Compound	Symmetry	System	Functional	Result	experiment
monoclinic Al1 Cr1 Fe1 Sc1 Te6	#8	-	r2SCAN+rVV10	mass per unit volume 5.44 g/cm^3; electronic density of states at the Fermi level N(EF) 0.38 per eV per atom	-
orthorhombic Ge3 N4	#62	-	r2SCAN	mass per unit volume 5.51 g/cm^3; cohesive energy (E_coh) 4.46 eV per atom	Ge3 N4 (phase not stated): density = 5.25 g/cm³ (300 K)
InNbF8	P-1	-	r2SCAN+rVV10	mass per unit volume 3.72 g/cm^3; E_hull (compound itself excluded from the hull) 20 meV per atom; cohesive energy (E_coh) 4.78 eV per atom	-
CrSeBr	P-3m1	-	r2SCAN+rVV10	mass per unit volume 5.08 g/cm^3; E_hull (compound itself excluded from the hull) -8 meV per atom; cohesive energy (E_coh) 3.59 eV per atom	-
CuFeO2	P3m1	-	r2SCAN+U	mass per unit volume 5.25 g/cm^3	CuFeO2 (delafossite, R-3m): density = 5.41 g/cm³
tetragonal Ag1 B1 F5	#85	-	r2SCAN	mass per unit volume 4.01 g/cm^3; E_hull (compound itself excluded from the hull) -43 meV per atom; cohesive energy (E_coh) 4.25 eV per atom	-
orthorhombic lithium nickel oxide LiNi2O4	#74	-	r2SCAN+U	mass per unit volume 4.84 g/cm^3	-
Bi2IrVTe6	R3	-	r2SCAN+rVV10	mass per unit volume 7.80 g/cm^3; E_hull (compound itself excluded from the hull) 146 meV per atom; cohesive energy (E_coh) 3.49 eV per atom; electronic density of states at the Fermi level N(EF) 0.37 per eV per atom	-
orthorhombic lithium manganese nitride Li3MnN2	#72	-	r2SCAN	mass per unit volume 3.12 g/cm^3; E_hull (compound itself excluded from the hull) 44 meV per atom; cohesive energy (E_coh) 3.53 eV per atom; electronic density of states at the Fermi level N(EF) 0.06 per eV per atom	Li3MnN2 (cubic, CaF2-type superstructure): density = 3.07 g/cm³ (X-ray diffraction)
monoclinic O6 S1 Sr3	#12	-	r2SCAN	mass per unit volume 4.21 g/cm^3; E_hull (compound itself excluded from the hull) 55 meV per atom; cohesive energy (E_coh) 5.13 eV per atom	-
orthorhombic rhodium indium antimonide RhInSb2	#64	-	r2SCAN+rVV10	mass per unit volume 8.47 g/cm^3; E_hull (compound itself excluded from the hull) 118 meV per atom; cohesive energy (E_coh) 3.82 eV per atom; electronic density of states at the Fermi level N(EF) 0.26 per eV per atom	-
orthorhombic potassium samarium antimonide K3SmSb2	#64	non-spin-polarized	r2SCAN+rVV10	mass per unit volume 3.42 g/cm^3	-
monoclinic zinc indium hafnium nitride ZnInHfN3	#6	-	r2SCAN	mass per unit volume 8.30 g/cm^3; electronic density of states at the Fermi level N(EF) 0.015 per eV per atom	-
tetragonal molybdenum nickel zinc phosphide MoNi2ZnP3	#129	-	r2SCAN+rVV10	mass per unit volume 6.89 g/cm^3; E_hull (compound itself excluded from the hull) 214 meV per atom; cohesive energy (E_coh) 4.34 eV per atom; electronic density of states at the Fermi level N(EF) 0.28 per eV per atom	-
orthorhombic tungsten molybdenum nitride WMo2N	#63	-	r2SCAN	mass per unit volume 12.47 g/cm^3; E_hull (compound itself excluded from the hull) 62 meV per atom; cohesive energy (E_coh) 6.22 eV per atom; electronic density of states at the Fermi level N(EF) 0.54 per eV per atom	-
cubic spinel ZnIn2O4	-	-	r2SCAN	mass per unit volume 6.71 g/cm^3; E_hull (compound itself excluded from the hull) 33 meV per atom; cohesive energy (E_coh) 4.28 eV per atom	-
rhombohedral Bi4 Po1 Se1 Te4	#160	-	rev-vdW-DF2	mass per unit volume 7.94 g/cm^3; E_hull (compound itself excluded from the hull) -1 meV per atom	-
monoclinic cobalt gold selenide Co2Au2Se5	#11	-	r2SCAN+rVV10	mass per unit volume 8.33 g/cm^3; E_hull (compound itself excluded from the hull) 56 meV per atom; cohesive energy (E_coh) 3.66 eV per atom	-
Zr2Zn2Sn	P63/mmc	-	r2SCAN	mass per unit volume 6.89 g/cm^3; E_hull (compound itself excluded from the hull) 185 meV per atom; cohesive energy (E_coh) 3.82 eV per atom; electronic density of states at the Fermi level N(EF) 0.61 per eV per atom	-
monoclinic silver rhodium hafnium oxide Ag2RhHfO5	#12	-	r2SCAN	mass per unit volume 6.99 g/cm^3; E_hull (compound itself excluded from the hull) 164 meV per atom; cohesive energy (E_coh) 5.00 eV per atom	-
tetragonal chromium copper arsenide Cr2CuAs2	#129	-	r2SCAN+rVV10	mass per unit volume 6.81 g/cm^3; E_hull (compound itself excluded from the hull) 180 meV per atom; cohesive energy (E_coh) 3.70 eV per atom; electronic density of states at the Fermi level N(EF) 0.46 per eV per atom	-
monoclinic sodium hafnium sulfide Na2HfS3	#12	-	r2SCAN	mass per unit volume 4.28 g/cm^3; E_hull (compound itself excluded from the hull) -182 meV per atom; cohesive energy (E_coh) 4.62 eV per atom	-
rhombohedral As3 S6 Sc1	#146	-	r2SCAN+rVV10	mass per unit volume 2.92 g/cm^3; E_hull (compound itself excluded from the hull) 78 meV per atom; cohesive energy (E_coh) 3.79 eV per atom	-
monoclinic strontium cobalt iron nitride Sr4CoFeN4	#11	-	r2SCAN	mass per unit volume 4.68 g/cm^3; E_hull (compound itself excluded from the hull) 31 meV per atom; cohesive energy (E_coh) 4.28 eV per atom	-